DFT results

formula & symmetry & case & theory & hole mass (harmonic mean over directions) [m_e] \\
\hline
ZnGa2Se4 & I-4 & on the lattice of ZnGa2S4 & PBE+D4 & 0.234 \\